strontium calcium zirconium oxide (SrCaZr$_{2}$O$_{6}$) (No. 25) by PBEsol -> volume per atom 14.1 Å³/atom
Pb$_{4}$S$_{2}$SeTe (No. 65) by PBE -> volume per atom 30.4 Å³/atom